DFT results

When Mn6 Zn7 (R-3m) is calculated with DFT-HSE06 (remark: not the ground state), the calculated bandgap is 0.00 eV. When Se1 Te2 Y4 (R-3m) is calculated with DFT (LDA), the calculated bandgap is 0.00 eV. When Ba2 O6 Sn1 Ti1 (P4/mmm) (+0.75% axial strain in the [001] direction) is calculated with DFT-HSE06, the calculated bandgap is 3.23 eV. When C7H13Cl2N (P212121) (at 1 GPa) is calculated with HSE06+D3(BJ) (remark: doubtful: the cell isn't fully relaxed), the calculated bandgap is 6.52 eV. We ran DFT-HSE06 on V3S2Te4 (P3m1) and found that its calculated bandgap is 0.00 eV. When Ba3 Ge2 O6 Sr1 (P-3m1) is calculated with r²SCAN+rVV10, the calculated bandgap is 2.60 eV. When ordered InSb0.6As0.4 (C2) is calculated with DFT-PBEsol, the calculated bandgap is 0.00 eV. When InSb0.6As0.4 (alloy, F-43m) is measured, the optical gap is 0.1 eV (298 K, approximate composition of gap minimum; may be raised by Moss-Burstein shift, optical absorption). We ran TPSS on Au1 Cu1 In2 Ni2 (Cmmm) and found that its calculated bandgap is 0.00 eV. When Ga2 Se4 Te1 (I4/m) (-1% axial strain in the [001] direction) is calculated with DFT-HSE06, the calculated bandgap is 2.28 eV. When Br2 Li5 N1 (Immm) (under biaxial strain of +3% in the (001) plane, other dimensions fixed) is calculated with DFT-HSE06, the calculated bandgap is 3.15 eV. When C10H8N2Te2 (P21/c) is calculated with HSE06+D3(BJ), the calculated bandgap is 3.20 eV. We ran mBEEF on As1 Ga3 In3 Sb5 (Pm) and found that its calculated bandgap is 0.00 eV. We ran DFT-HSE06 on Cl6 K1 Li1 Mn1 (P312) and found that its calculated bandgap is 2.43 eV. When As1 Bi2 K8 Rb4 Sb1 (Imm2) is calculated with DFT-HSE06, the calculated bandgap is 0.46 eV. We ran revPBE0 on Ba2 O5 Sc2 (P4/mmm) (pressurized to 9 GPa) and found that its calculated bandgap is 3.89 eV. When C10H6F2N4 (P-1) is calculated with DD-PBE0, the calculated bandgap is 3.81 eV. When Se2 Te4 Zr3 (P-3m1) is calculated with HSEsol+SOC, the calculated bandgap is 0.00 eV. We ran DFT-r2SCAN on Cr3Pt12Al (P4/mmm) and found that its calculated bandgap is 0.00 eV. When Ag3 N1 O3 Se1 (R3c) (+0.5% axial strain in the [1-100] direction) is calculated with M06-SX, the calculated bandgap is 2.17 eV. We ran HSE12s on Pb1 Sr1 Te4 Zn2 (P2/m) (remark: doubtful: so small a gap may close between the k-points) and found that its calculated bandgap is 0.04 eV. We ran DFT-HSE06 on C7 Hf3 Si4 (R3m) (in the unit cell of Ti3Si4C7) and found that its calculated bandgap is 1.43 eV. When Be2CuAlTe4 (I-42m) is calculated with DFT-PBEsol, the calculated bandgap is 1.44 eV. When Ga2 Li2 O3 Te1 (C2) is calculated with RS-DDH, the calculated bandgap is 3.56 eV. When As1 Rh4 Sb3 Ti4 (P-43m) is calculated with DD-PBE0, the calculated bandgap is 1.08 eV. We ran HSE12s on La4PtNi2Pd (Pmm2) and found that its calculated bandgap is 0.00 eV. We ran HISS on CaY2GaO (P4/mmm) and found that its calculated bandgap is 0.00 eV. When S5 Te1 W2 Zr1 (P3m1) is calculated with vdW-DF2, the calculated bandgap is 0.00 eV. We ran DFT-HSE06 on C6 Hf1 Si4 Zr1 (Cm) and found that its calculated bandgap is 1.17 eV. When Li2RaGeSe4 (I-42m) (-0.8% uniaxial strain along [100]) is calculated with DD-r²SCANH, the calculated bandgap is 2.95 eV. When Ta5 W2 (C2/m) (under biaxial strain of -1.5% in the (001) plane, other dimensions fixed) is calculated with SG4, the calculated bandgap is 0.00 eV. We ran BEEF-vdW on S1 Sc4 Zr1 (C2/c) (pressurized to 1 GPa) and found that its calculated bandgap is 0.00 eV. When Hg3 N4 W1 (I-42m) is calculated with DFT-PBEsol, the calculated bandgap is 0.00 eV.